We ran HSE06@PBE on a two-dimensional crystal of BAs and found that its ionization potential is 5.1 eV.
We ran LDA on AlTa3ZrC5 (No. 160) (uniaxial strain ∥ [0001]: -2.25%) and found that its volume is 11 Å³ per atom.
We ran HSE on ordered Ta0.5Nb0.5VO5 (No. 6) ((100)-plane biaxial strain: -1.2%) and found that its calculated band gap is 3.2 eV.
We ran GGA-PBEsol on Ba3Ru2O7 (I4/mmm) (-2% uniaxial strain along [001]) and found that its spin polarisation near the Fermi level is -14.57 %, its energy relative to the unstrained cell is 1.284 meV/atom and its uniaxial stress, positive in tension is -1.786 GPa.
When MoW2O9 (No. 65) ((001)-plane biaxial strain: +1%) is calculated with GGA-PBE, the lattice constant a is 7.534 Å, the lattice constant b is 13.02 Å, the lattice constant c is 3.825 Å, the density is 5.378 g/cm³, the mean distance to the nearest neighbour is 1.921 Å and the shortest distance from Mo to its first shell of neighbours is 1.912 Å.
When LiPSe2 (No. 12) is calculated with GGA-PBE, the lowest optical phonon at the zone centre (negative if imaginary) is 49.47 cm⁻¹.
When cubic perovskite CdCsF3 (No. 221) (uniaxial strain ∥ [001]: +2.4%) is calculated with GGA-PBEsol, the calculated band gap is 3.1 eV.
We ran GGA-PBE on WTaO4 (No. 109) and found that its density of states within about 0.4 eV of the Fermi level is 0.312 states/eV per atom.